Calculated properties

## Y4Mg3In [R-3m]
DFT (r2SCAN) results
energy below which phonons contribute half of the electrical resistivity at 77 K: 11 meV

## Ir2NbAl intermetallic [No. 123]
PBEsol + SOC results
energy below which phonons contribute half of the electrical resistivity at 77 K: 14 meV